Calculated properties

We ran HSE06 on the Σ11 (113)[1-10] symmetric tilt grain boundary in diamond-cubic Si (remark: from thin grains and few k-points, so it can be tenths of an eV off) and found that its theoretical energy gap is 1.32 eV, its highest occupied level relative to the bulk VBM is -0.08 eV and its lowest unoccupied state energy referenced to the bulk conduction-band minimum is 0.10 eV.